According to ωB97M-V//r2SCAN+rVV10, the etch step (*O)2Si(OH)2 + HF(g) → (*O)SiF(OH)2 + *OH (HF breaking the Si-O back bond) on OH-covered amorphous SiO$_2$ (4.1 nm⁻²) (Si site with initial Si–O bond lengths of 1.60, 1.63, 1.64 and 1.64 Å, cell area 1.45 nm²) (remark: not checked against measurements; one patch of a glass that a learned potential made; one site of one small amorphous model; the surface is metastable, as it has a lower form) has a binding energy of the reactant on the surface before reaction (negative if bound) of -0.70 eV, an E(product) − E(separated reactants) of -0.53 eV and a reaction energy from the separated reactants to the product, at the best site found of -0.76 eV.